3C-SiC:NV⁻ (0.53% C-13, 3.8% Si-29) at an applied strain of (+2, +2, +2)% by VASP (HSE06) and PyCCE -> ¹³C Fermi contact term at C1 47.3 MHz, average number of nuclear-spin memories per center 0.414, Ramsey dephasing time 2.80 µs
NaBaThF<sub>7</sub> (P2<sub>1</sub>/m) by r2SCAN+U ΔSCF, scaled to measurement -> predicted lowest 4f → 5d excitation energy of Eu²⁺ 3.44 eV
ThTcSi (Pnma), (101) surface by RPBE (remark: on (101), nearest to Tc) -> dissociative adsorption barrier of gas-phase N<sub>2</sub> (RPBE) 0.02 eV, dissociation barrier of adsorbed N<sub>2</sub> (RPBE) 0.91 eV, RPBE transition-state energy for N<sub>2</sub> dissociation 0.02 eV, RPBE energy of N<sub>2</sub> fragments coadsorbed on neighboring sites -0.98 eV
+2% strained Pt<sub>3</sub>In/Re(0001) surface at 250 °C by VASP (RPBE) -> minimum site-exchange energy with the second layer 1.17 eV, adsorption energy of CO -0.859 eV, C–O stretching frequency of atop CO 2047 cm⁻¹
Rh7Si6Te8 (P21/c) by r2SCAN+rVV10 -> atomic volume 19 Å^3/atom
ZrPt<sub>5</sub>GaAl (I4mm) by r2SCAN, harmonic -> lowest zone-centre optical mode frequency calculated with r2SCAN (negative if imaginary) 68 cm⁻¹, highest q = 0 phonon frequency from the analytic part of the r2SCAN dynamical matrix 300 cm⁻¹, r2SCAN frequency of the softest cell-doubling mode (imaginary shown as negative) 40 cm⁻¹, max. imag. phonon freq. (r2SCAN, listed as negative, 0 if none) 0 cm⁻¹, r²SCAN maximum phonon frequency ω<sub>max</sub> 309 cm⁻¹, average phonon frequency (r2SCAN) 145 cm⁻¹
CuAu-ordered copper aluminum sulfide by HSE06+D3 -> energy above the convex hull of competing phases 14 meV/atom
tungsten digermanide(001) (I4/mmm) by r2SCAN+rVV10 -> work function 4.6 eV
Ba4Ge4H (Pmmn), (001) surface by r2SCAN+rVV10 -> surface formation energy 0.5 J/m^2
SrAlH<sub>4</sub>I (P-1) by r2SCAN+rVV10 -> computed VBM–CBM gap 4.1 eV
3C-SiC:NV⁻ (side C, strain ε = (+0.1%, +2%, −1.9%)) by PBE spin-spin tensor -> axial zero-field splitting (ZFS) constant D 1392 MHz, transverse anisotropy parameter E 613 MHz
L21 MgNi<sub>2</sub>Sb(110), spin-paired calculation by r²SCAN -> work function 4.1 eV